r2SCAN+rVV10 run on Zr3NbSe8 (space group R-3m), (0001) surface finished: γ_surf = 0.15 J/m2
r2SCAN run on copper thiochromite(100) surface (space group Fd-3m, #227) finished: γ_surf = 0.77 J/m2
r2SCAN+rVV10 run on AgInSe2 (space group P3m1), (01-11) surface finished: γ_surf = 0.38 J/m2
r2SCAN+U run on Mn2IF3(111) surface (space group C2, #5) finished: γ_surf = 0.18 J/m2
r2SCAN+rVV10 run on In2Ge2Te (space group I41/amd), (112) surface finished: γ_surf = 0.62 J/m2
r2SCAN run on Zr3O(22-43) surface (space group R-3m, #166) finished: γ_surf = 1.78 J/m2
r2SCAN run on rhodium(III) sulfide(11-26) surface (space group R-3, #148) finished: γ_surf = 0.83 J/m2
r2SCAN run on ThMnSi2(150) surface (space group Cmcm, #63) finished: γ_surf = 1.27 J/m2
PBEsol run on BaTaO3(221) surface (space group Pm-3m, #221) finished: γ_surf = 1.43 J/m2
r2SCAN run on V9Mn12InGa2(103) surface (space group I4/mmm, #139) finished: γ_surf = 1.92 J/m2
r2SCAN run on Li3CoH6 (space group C2/m), (110) surface, no spin (remark: may be polar) finished: γ_surf = 0.72 J/m2
r2SCAN+rVV10 run on Ca5P3(010) surface (space group Cmcm, #63) finished: γ_surf = 0.57 J/m2
r2SCAN+rVV10 run on suredaite (PbSnS3), (103) face finished: γ_surf = 0.42 J/m2
r2SCAN run on Mg2Fe2Tc2O9(10-12) surface (space group P-3c1, #165) finished: γ_surf = 1.44 J/m2
r2SCAN+rVV10 run on Cr3TeSe2 (space group P63/mmc), (10-11) surface finished: γ_surf = 0.74 J/m2
r2SCAN+rVV10 run on BaCuCdAlSe4 (space group I-4), (001) surface finished: γ_surf = 0.53 J/m2
r2SCAN run on Sc6Ni8Rh8Si7(211) surface (space group Fm-3m, #225), non-spin-polarized finished: γ_surf = 2.16 J/m2
r2SCAN run on HfNbMn3Zn (space group P63mc), (10-12) surface finished: γ_surf = 2.25 J/m2
r2SCAN run on Mo2B2O9(010) surface (space group Pm, #6) (remark: perhaps lowered by a distortion) finished: γ_surf = 1.25 J/m2
r2SCAN+rVV10 run on V3Tc3MnRu(11-26) surface (space group R3m, #160) finished: γ_surf = 3.49 J/m2
r2SCAN run on NbV2C(021) surface (space group Cmcm, #63) finished: γ_surf = 2.81 J/m2
r2SCAN run on lithium aluminum hydride(11-1) surface (space group P2/c, #13) finished: γ_surf = 0.34 J/m2
r2SCAN run on BaLa2Se4(321) surface (space group I-42d, #122) finished: γ_surf = 0.58 J/m2
r2SCAN run on alpha-magnesium arsenide(110) surface finished: γ_surf = 0.75 J/m2